Simulation summary

compound	symmetry	case	method	remark	result
tetragonal ordered GaP0.5As0.5	P-4m2, No. 115	lattice fixed to that of In2PAs	PET-OMAD-S (machine-learned potential)	without LO-TO splitting	top optical phonon 261 cm⁻¹
trigonal Cr2PtSe2Te4	P3m1, No. 156	-	optB88-vdW	-	net moment 0.58 μB per atom
trigonal Ta5MoN6	P-31m, No. 162	-	GGA-PBE	-	volume 10.8 Å³ per atom
cubic TaOs2Al	Fm-3m, No. 225	lattice fixed to that of VOs2Al	GGA-PBEsol	-	mean distance to the nearest neighbour 2.590 Å; mean distance from the Ta site to its 8 nearest neighbours 2.590 Å
orthorhombic VWMoSi6	Fmm2, No. 42	-	MACE-MPA-0 (machine-learned potential)	-	volume 13.3 Å³ per atom
monoclinic RbP2BiSe6	P21, No. 4	lattice fixed to that of KP2BiSe6	HSE06@PBE	-	calculated smallest direct gap 2.731 eV
tetragonal CSi5N8	I-4, No. 82	-	GFN1-xTB (tight binding)	-	transverse speed of sound in a polycrystal 5.861 km/s; elastic Debye temperature 920.7 K
ThCr2Si2-type LaPd2As2	-	+2% isotropic strain within the (001) plane	GGA-PBE	without LO-TO splitting	top optical phonon 227 cm⁻¹
Bi2WO6	Aea2	+1.6% uniaxial strain along [001], other dimensions held	GGA-PBEsol	-	hole mass (harmonic mean over directions) 3.313 m_e; energy relative to the unstrained cell 1.400 meV/atom; uniaxial stress, positive in tension 2.263 GPa
MnCdCl4	-	2D slab	GGA-PBEsol	-	electron affinity 4.40 eV
orthorhombic ordered Ta0.5Nb0.5N	Ama2, No. 40	-	GGA-PBE	-	lattice constant a 5.783 Å; lattice constant b 5.911 Å; lattice constant c 10.24 Å; density 11.46 g/cm³; mean distance to the nearest neighbour 2.229 Å; shortest distance from Ta to its first shell of neighbours 2.224 Å
wurtzite-derived zinc silicon nitride	-	-	GGA-PBE	doubtful	energy of formation -0.72 eV per atom
orthorhombic ZrNbSiGe	Pmm2, No. 25	-	PET-OMAD-S (machine-learned potential)	-	energy of formation -0.50 eV per atom
monoclinic ordered InAl0.5Ga0.5O3	Cm, No. 8	(001)-plane biaxial strain: +1.5%, cell clamped out of plane	MACE-MPA-0 (machine-learned potential)	-	energy relative to the unstrained cell 5.273 meV/atom; mean in-plane stress, positive in tension 4.331 GPa
ErGa2	P6/mmm	+1% biaxial strain in the (10-10) plane, other dimensions held	GGA-PBEsol	-	calculated band gap 0.00 eV
titanium nitride (TiN)	-	+0.75% isotropic strain within the (001) plane	GFN1-xTB (tight binding)	-	lowest optical phonon at the zone centre (negative if imaginary) 269.8 cm⁻¹